DFT results

BaGe₂Pd (#166) | r2SCAN | resistivity times mean free path along worst axis: 41.0 ×10⁻¹⁶ Ω m²
AgLa₃Sn (#12) | r2SCAN | resistivity times mean free path along worst axis: 37.8 ×10⁻¹⁶ Ω m² | spin polarisation of current: 14 %
AlTaZn (#38) | r2SCAN | resistivity times mean free path along worst axis: 37.1 ×10⁻¹⁶ Ω m²
Au₃Ca₃Ga₂ (#63) | r2SCAN | resistivity times mean free path along worst axis: 41.3 ×10⁻¹⁶ Ω m²
In₄IrRh (#123) | r2SCAN | resistivity times mean free path along worst axis: 24.5 ×10⁻¹⁶ Ω m²
Cu₂La₃Zn (#123) | r2SCAN | resistivity times mean free path along worst axis: 15.9 ×10⁻¹⁶ Ω m²
RuSi₂Zr₂ (#12) | r2SCAN | resistivity times mean free path along worst axis: 33.1 ×10⁻¹⁶ Ω m²
SrIrIn2 (Cmcm) | r2SCAN | resistivity times mean free path along worst axis: 35.3 ×10⁻¹⁶ Ω m²